V5Mo4Mn [P4/mmm], neutral Mn vacancy, Mn-rich | r²SCAN | unrelaxed formation energy 3.18 eV | change of net moment -2 μB
BeCdS2 [Pmc21, #26], interstitial S (S(i)) diffusion, path: the easiest that leads in all three directions | r2SCAN on a learned potential's paths | migration barrier in all three directions 1.66 eV
Mn0.75Co0.25Pt3 [Pm-3m], random alloy | r²SCAN | mean nearest neighbour distances (Mn–Pt) 2.76 Å | mean nearest neighbour distances (Co–Pt) 2.75 Å
AlGa3O6 [R-3, #148], O self-interstitial (O(i)) | r2SCAN with HSE06 band edges | zero phonon line (hole capture at charge -2) 3.16 eV | relaxation energy (hole capture at charge -2) 1.51 eV | mean phonon energy (hole capture at charge -2) 44 meV | classical barrier to nonradiative capture (hole capture at charge -2) 0.45 eV | emission peak if radiative (hole capture at charge -2) 1.65 eV | emission width at 300 K (hole capture at charge -2) 0.73 eV
CuTi3O [Cmcm, #63], (130)-oriented surface, outermost layer Cu, subsurface 3 Ti | r²SCAN | tensile surface stress averaged over directions 2.1 N/m
cubic diamond (C), Mg-Ge pair (Mg(C)–Ge(C)) | HSE | net spin moment (charge +1) 1 μB | net spin moment (charge 0) 0 μB | net spin moment (charge -1) 1 μB | net spin moment (charge -2) 0 μB
beta-YB3H12, excess electron self-trapped as a small polaron | r²SCAN (remark: no self-trapped carrier was found) | trapping energy 0.00 eV
Al2SiTe [I-42d, #122], (110)-oriented surface, outermost layer Al, subsurface SiTe | r2SCAN+rVV10 | surface energy 0.84 J/m2